First-principles data

Formula, Case, Method, Remark, "log10(θ) at adsorption-desorption equilibrium for the intact molecule, 250 °C, reactions ignored"
amorphous SiO2 surface with an OH density of 4.1 nm⁻², "(1,3-cyclohexadiene)(p-cymene)ruthenium adsorbed on a full inhibitor layer of acetic acid (bound by AcOH + OH* → C2H3O2* + H2O; 3.4 per nm²), surface cell area 1.45 nm², p = 10 Pa", transition-state theory on r²SCAN+rVV10, not checked against measurements; one patch of a glass that a learned potential made; the slab has a lower form; with estimated vibrations, -7.5